Ga3O3(PO4) (space group R3m, No. 160) / hybrid DFT (HSE06) / n-type Fermi surface complexity factor Nv*K* from HSE06 1 / me* (HSE06, lightest direction) 0.35 m_0 / maximum eigenvalue of the electron effective mass tensor at the HSE06 level 0.38 m_0 / assured electron complexity factor (HSE06) 1 / assured m*_DOS,e (HSE06) 0.36 m_0 / min[E_CB2(k) − E_CB1(k)] for k near the CBM (HSE06, up to 5 eV) 4.11 eV
Ca4Au3Bi (space group I4/mmm, No. 139) / r2SCAN+rVV10 / volume per atom 25 Å^3/atom
α-TiNBr (space group Pmmn, No. 59) / hybrid DFT (HSE06) / computed minimum direct energy gap 1.60 eV / computed electronic band gap Eg with SOC included 1.60 eV
TiMo5 (space group C2/m) / DFT (r2SCAN) / volume per atom 16 Å^3/atom
Zr35Al (space group P-6m2, No. 187), ISPIN = 1 / DFT (r2SCAN) / ρ_calc 6.38 g/cm³ / E_coh 5.64 eV per atom / density of states at the Fermi level 0.741 per eV per atom
UTaC2 (10-14) (space group R-3m, No. 166) / RPBE / oxygen adsorption energy calculated with the RPBE functional -1.10 eV
alpha-Zn2SiO4, Li atom occupying a Zn lattice site / the study of a defect (r2SCAN, along one configuration coordinate) / defect Huang-Rhys factor S 15.6 / room-temperature linewidth of the acceptor emission band 0.742 eV
Ba4Bi2O (space group I4mm, No. 107), Sc atom occupying a Ba lattice site / a hydrogen-like model (on r2SCAN+rVV10's band mass) (remark: a hydrogen-like estimate) / donor level below the CBM (HSE06) 0.01 eV / depth of the deepest CTL from the closest band edge (HSE06 hybrid functional) 0.01 eV